With HISS, we obtain for orthorhombic ZrCoSi in Pnma a density of states within about 0.4 eV of the Fermi energy of 0.432 states/eV per atom.

Calculations on monoclinic TaMoRu₂Ni₂Si₆ in Cm (+3% uniaxial strain parallel to [001]) with vdW-DF yield a density of states within about 0.4 eV of the Fermi energy of 0.387 states/eV per atom.